Computed values

MoPd3 (R-3m); EAM (force field); average volume per atom: 15.4 A^3/atom
La2InGa3Al4 (Amm2); r²SCAN; longest In bond length in the first coordination shell: 2.755 angstrom
AsGa5N4 (R3m, no. 160); PET-MAD-S 1.6 (machine-learned potential); formation enthalpy: -0.42 eV/atom
CdMg2O4Zn (I-42m, no. 121), +2.4% biaxial strain in the (001) plane, other dimensions held; r²SCAN; mean nearest-neighbor separation: 2.035 angstrom; distance from cadmium to the closest atom in its first coordination shell: 2.217 angstrom; longest Cd bond length in the first coordination shell: 2.217 angstrom
Ti2PtCuAl2 (P-6m2); r²SCAN; electronic DOS in a window of about ±0.2 eV centered on the Fermi energy: 0.804 states/eV per atom; free-carrier plasma energy averaged over all directions: 4.169 eV; Drude ħω_p (ab-plane component): 2.696 eV; unscreened plasma frequency along c: 6.132 eV; orientationally averaged ρλ figure of merit: 9.981 10⁻¹⁶ Ω m²; basal-plane resistivity scaling figure of merit (ρ0λ): 21.67 10⁻¹⁶ Ω m²
BaSrTe2 (P4/mmm, no. 123), +2% uniaxial strain along [001], other dimensions held; M06; calculated band-gap energy: 3.04 eV
BaN2Ta (R-3m, no. 166); RPA@r2SCAN; formation enthalpy: -0.95 eV/atom
CoH6Y (R-3m, no. 166); GGA-PBEsol; ΘD (elastic): 614.8 K